{"compound": "monoclinic YGaInN3", "space_group": "Cm, #8", "method": "DFT (LDA)", "hole mass (harmonic mean over directions) [m_e]": 1.721}
{"compound": "tetragonal Ba3PbTi4O12", "space_group": "I4mm, #107", "method": "DFT-PBE", "remark": "doubtful", "mean electron mass [electron masses]": 0.81}